First-principles data

crystal  symmetry  system  method  remark  WF [eV]
CeCoGe3  I4mm  (100) surface, 8.5 Å film  optPBE-vdW  -  4.13
PdNi₃  R3̄m  (101̄0) slab, 5.2 Å slab  r2SCAN meta-GGA  -  4.57
WIrRh  P21/m  (010) surface, 4.3 Å film  HISS  -  5.16
AgCu3Al2  P3m1  (11-20) surface, 6.9 Å film  HSE06 hybrid DFT  doubtful  4.18
Pd₃Te₂  Cmcm  (110) slab, 3.7 Å slab  DFT-LDA  -  4.74
MnPd10  C2/m  (100) surface, 13.4 Å film  r2SCAN+rVV10  -  4.84
Y₄Sc₃  I4/mmm  (101) slab, 10.2 Å slab  DFT (PBEsol)  -  3.17
La₅PAs₄  Immm  (010) slab, 12.2 Å slab  DFT (PBEsol)  -  3.71